At the HSE06 level, a germanium dangling bond back-bonded to three O atoms with an F atom added, near the interface of GeO2 on germanium(110) (depth in a-GeO2 = 2.0 Å, relative to interface 2) (remark: one site in one model; the site was built around H, so may be tight; a lower structure may be missing; not checked against measurements) shows a passivation energy E_pass vs. molecular F2 (EF = Ev + Eg/2 of Ge, exothermic if negative) of -4.23 eV and a reaction energy for passivation by HF with release of 1/2 H2 (EF at Ge mid-gap, negative = exothermic) of -1.33 eV.

According to HISS, a Si dangling bond (backed by three Si, a centre of the Pb family) with added F near the interface of HfO2 over a SiO2 interfacial layer on Si(110) (0.6 Å deep in Si, interface 4, bottom Si(110)/SiO2 interface) (remark: one site in one model; the site was built around H, so may be tight; a lower structure may be missing; not checked against measurements) has a passivation energy E_pass vs. molecular F2 (EF = Ev + Eg/2 of Si, exothermic if negative) of -5.07 eV and a reaction energy for passivation by HF with release of 1/2 H2 (EF at Si mid-gap, negative = exothermic) of -2.03 eV.

At the HISS level, an N vacancy with added 2 F near the interface of Al2O3 on GaN(0001) (0.9 Å into the GaN from interface 2, the N face, (000-1), of GaN against Al2O3) (remark: one site in one model; includes a wider rearrangement of the stack; its depth differs with its charge; not checked against measurements) shows a final-minus-initial energy of the passivation reaction, exchanging atoms with molecular F2, at EF = Ev + Eg/2 of GaN of -7.91 eV and a passivation reaction energy (negative if exothermic) from 2 HF, releasing H2 (Fermi level at mid-gap of GaN) of -1.83 eV.

At the HSE06 level, a nitrogen dangling bond with two Si neighbours and one Ga neighbour plus an added F atom, near the interface of Si3N4 grown on the polar faces of Al0.25Ga0.75N (1.3 Å inside a-Si3N4, from interface 1, the metal face (0001) of Al0.25Ga0.75N against Si3N4) (remark: one site in one model; the site was built around H, so may be tight; a lower structure may be missing; the passivant doesn't stay bonded at the defect; the defect moves or rebonds away from this site; not checked against measurements) shows a final-minus-initial energy of the passivation reaction, exchanging atoms with molecular F2, at EF = Ev + Eg/2 of Al0.25Ga0.75N of -1.84 eV and a passivation reaction energy (negative if exothermic) from HF, releasing 1/2 H2, Fermi level at mid-gap of Al0.25Ga0.75N of 1.06 eV.

According to HISS, the Si_2Ge≡Ge• dangling bond with added F, near the SiO2/relaxed Si0.5Ge0.5(001) interface (z = 0.5 Å into Si0.5Ge0.5, with z = 0 at interface 2) (remark: one site in one model; the site was built around H, so may be tight; a lower structure may be missing; not checked against measurements) has a final-minus-initial energy of the passivation reaction, exchanging atoms with molecular F2, at EF = Ev + Eg/2 of Si0.5Ge0.5 of -4.09 eV and a passivation reaction energy (negative if exothermic) from HF, releasing 1/2 H2, Fermi level at mid-gap of Si0.5Ge0.5 of -1.05 eV.

At the HSE06 level, a Si dangling bond (backed by three Si, a model of the Pb1 centre) with added F near the interface of SiO2 on Si(001) (model 2) (1.1 Å into the Si from interface 2) (remark: one site in one model; the site was built around H, so may be tight; a lower structure may be missing; not checked against measurements) shows a passivation energy E_pass vs. molecular F2 (EF = Ev + Eg/2 of Si, exothermic if negative) of -4.61 eV and a reaction energy for passivation by HF with release of 1/2 H2 (EF at Si mid-gap, negative = exothermic) of -1.71 eV.

At the HISS level, the oxygen-vacancy–fluorine complex near the interface of m-HfO2(001) grown on a-SiO2 (depth in a-SiO2 = 6.2 Å, relative to interface 1) (remark: one site in one model; includes a wider rearrangement of the stack; not checked against measurements) shows a passivation reaction energy (negative if exothermic) exchanging atoms with F2 molecules (Fermi level at mid-gap of monoclinic HfO2) of -2.64 eV and a passivation reaction energy (negative if exothermic) from HF, releasing 1/2 H2 (Fermi level at mid-gap of monoclinic HfO2) of 0.40 eV.

According to HISS, a regular Sn-Al bond with added 2 F near the interface of amorphous Al2O3 on SnO(001) (0.7 Å into the SnO from interface 1) (remark: one site in one model; not checked against measurements) has a final-minus-initial energy of the passivation reaction, exchanging atoms with molecular F2, at EF = Ev + Eg/2 of SnO of -7.30 eV and a passivation reaction energy (negative if exothermic) from 2 HF, releasing H2 (Fermi level at mid-gap of SnO) of -1.22 eV.

According to HSE06, C on O's site with added F near the interface of amorphous SiO2 on amorphous InGaZnO4 (4.0 Å into the amorphous InGaZnO4 from interface 1) (remark: one site in one model; includes a wider rearrangement of the stack; an unsure charge correction; not checked against measurements) has a reaction energy of passivation with F2 as the atomic reservoir, EF at midgap of amorphous InGaZnO4 (negative if exothermic) of -2.28 eV and a reaction energy of passivation by HF with release of 1/2 H2, Fermi level at midgap of amorphous InGaZnO4 (negative = exothermic) of 0.63 eV.